Computed values

Within optPBE-vdW, Si2TeS3 in Cm (remark: doubtful: the cell and its end members may not have kept one structure) is found to have an energy of mixing from SiS2 and SiTe2 in the Ibam structure of 24.20 meV/atom.